Calculated properties

We ran r2SCAN+SOC on the LaPdAuSn2 (100) surface [P4/nmm] (slab thickness = 9.2 Å) (remark: doubtful: it includes the strain energy of another functional's geometry) and found that its surface energy σ is 0.96 J/m2.

We ran DFT-HSE06 on an I substitutional on Te (I_Te) in a sheet of GeTiTe3 (1 out of 24) (remark: doubtful: the cells may be in different spin or electronic states, so their differences needn't come from the stated change) and found that its E_vac − EF is 4.48 eV.